First-principles data

With r²SCAN+rVV10, we obtain for a self-trapped hole (STH) in C15H13ClN2O2S [P-1] a trapping energy of 0.10 eV, a level energy relative to the VBM (E − E_VBM) of 0.33 eV and a lattice distortion energy of 0.23 eV.
Calculations on a self-trapped hole (STH) in Cu2InAlS4 [I-42m] with DFT-r2SCAN (remark: no self-trapped carrier was found) yield a trapping energy of 0.00 eV.
With DFT-r2SCAN, we obtain for a self-localized electron in Be2PN3 [Cmc2_1] a trapping energy of 0.21 eV, a trap level below the conduction band edge of 2.25 eV and a lattice distortion energy of 2.04 eV.
With DFT-r2SCAN, we obtain for a self-trapped hole in Cs2UO2(P2O7) [Pmmn] a trapping energy of 0.95 eV, a level energy relative to the VBM (E − E_VBM) of 2.25 eV, a lattice distortion energy of 1.30 eV and an activation energy for hopping of 0.49 eV.
Calculations on a self-trapped hole (STH) in La4SiO8 [Pnma] with DFT-r2SCAN yield a trapping energy of 0.85 eV, a level energy relative to the VBM (E − E_VBM) of 2.44 eV and a lattice distortion energy of 1.59 eV.
Calculations on a self-trapped hole (STH) in monoclinic dysprosium oxide with DFT-r2SCAN yield a trapping energy of 0.50 eV, a level energy relative to the VBM (E − E_VBM) of 1.83 eV and a lattice distortion energy of 1.33 eV.
Calculations on a self-trapped hole (STH) in C12H18Br4 [Cc] with r²SCAN+rVV10 yield a trapping energy of 0.18 eV, a level energy relative to the VBM (E − E_VBM) of 0.43 eV and a lattice distortion energy of 0.25 eV.
With DFT-r2SCAN, we obtain for a self-trapped hole (STH) in Zn3P2S8 [P-4n2] a trapping energy of 0.15 eV, a level energy relative to the VBM (E − E_VBM) of 0.79 eV and a lattice distortion energy of 0.64 eV.